Calculated properties

Q: What does r2SCAN meta-GGA give for Ge in place of Si at the interface of C49-TiSi2(021) on Si(110) (0.6×10¹⁴ per cm²) (remark: the contact is strongly strained; an idealized interface; this method failed its lab check)?
A: The impurity energy at the interface relative to the Si interior is -0.15 eV and the segregation energy referenced to the C49-TiSi2 interior (negative favours the interface) is -0.37 eV.

Task: estimate the r²SCAN+rVV10 with HSE06 band edges result for the cubic ZnTe(100)/orthorhombic MoO3(100) heterojunction.
Answer: VBM of ZnTe relative to MoO3 3.05 eV and CBM of ZnTe relative to MoO3 1.89 eV

Task: estimate the r²SCAN+rVV10 with HSE06 band edges result for the orthorhombic Ag2GeS3(100)/rhombohedral Cs2O(0001) heterojunction.
Answer: VBM of Ag2GeS3 relative to Cs2O -1.20 eV and CBM of Ag2GeS3 relative to Cs2O -1.84 eV

Q: What does r²SCAN+rVV10 give for Fm-3m Al(111) on Fd-3m LiZn(111)?
A: The work of separation is 1.27 J m-2, the smallest cross-interface atomic separation is 2.56 Å and the contact potential is 1.15 eV.

Q: What does r²SCAN with hybrid band edges give for a-Al0.64Ti0.36O1.68/GaN(0001) (remark: a learned potential made the glass; doubtful; this method failed its lab check)?
A: The valence-edge offset (barrier for holes) is 0.77 eV.

Task: estimate the r²SCAN with HSE06 band edges result for a film of Zr2Pd on 3C-SiC(001) (remark: this method failed its lab check).
Answer: electron Schottky barrier 0.26 eV and hole Schottky barrier 1.96 eV

Q: What does r²SCAN+rVV10 give for the rhombohedral As(0001)/bct In(101) interface?
A: The work of separation is 0.58 J m-2, the smallest cross-interface atomic separation is 2.97 Å and the contact potential is 0.43 eV.

Q: What does HSE06 + spin-orbit coupling give for ZnSe/Hg0.0625Zn0.9375S0.5625Te0.4375, coherently strained to (001)-oriented GaAs?
A: The CBM of Hg0.0625Zn0.9375S0.5625Te0.4375 relative to ZnSe is 0.081 eV, the VBM of ZnSe relative to Hg0.0625Zn0.9375S0.5625Te0.4375 is -0.542 eV, the theoretical Eg(ZnSe) is 2.318 eV and the theoretical Eg(Hg0.0625Zn0.9375S0.5625Te0.4375) is 1.857 eV.

Task: estimate the r²SCAN+rVV10 result for RuAl(110) on top of zinc blende-type BN(110).
Answer: interfacial spacing d 1.91 Å

Task: estimate the r²SCAN+rVV10 result for PtS2 monolayer supported on TiS2.
Answer: unrelaxed work of separation W_sep 0.276 J m-2, height of the monolayer above the substrate surface 3.188 Å, work function Φ of the contact 5.984 eV and vacuum level shift on adding the 2D layer -0.141 eV

Task: estimate the r²SCAN with HSE06 band edges result for a film of Pt2Si on Ge(001).
Answer: electron Schottky barrier 0.68 eV and hole Schottky barrier -0.03 eV

Task: estimate the r2SCAN meta-GGA result for a film of Hf5Ge3 on ZnO(0001).
Answer: interfacial energy γ -3.03 J m-2

Q: What does r2SCAN meta-GGA give for the a-HfSiO4/largely disordered CuTi interface, with 4.5 O/nm² at the interface (remark: a learned potential made the glass)?
A: The Φm of the separated electrode is 3.806 eV.

Q: What does r²SCAN with hybrid band edges give for a-Zr0.9La0.1O1.95/4H-SiC (remark: a learned potential made the glass; this method failed a lab check: barrier for electrons)?
A: The conduction-edge offset (Zr0.9La0.1O1.95 relative to 4H-SiC) is 0.272 eV.

Task: estimate the dielectric-dependent PBE0 result for a-Ta0.9Sn0.1O2.45/GaN (remark: a learned potential made the glass).
Answer: theoretical electronic band gap of the insulating layer 5.657 eV

Q: What does r²SCAN+rVV10 with HSE06 band edges give for the high-temperature BaGeO3(001)/tetragonal Bi2O2Te(112) heterojunction?
A: The VBM of BaGeO3 relative to Bi2O2Te is -3.46 eV.